{"compound": "thermal atomic layer deposition of MoSi2 on the Si-terminated (10-11) surface of hexagonal MoSi2 using sequential MoO2Br2, SiCl4 and H2 pulses", "system": "doses: 10 Pa for 2 s then 100 Pa for 10 s then 100 Pa for 10 s, with 5 s purges", "method": "a mean-field microkinetic model on optB88-vdW//rev-vdW-DF2 (worse than guessing on published processes)", "remark": "this model missed its lab check; some by-products' volatility is assumed; saturation is unsure, as dense layers rebuild the surface; no growth of MoSi2, with solid SiO2 favoured; that may be false, as this functional puts deposition too far uphill", "net Mo growth per cycle (400 °C) [atoms/nm²]": 0.00, "net Si growth per cycle (400 °C) [atoms/nm²]": 0.00}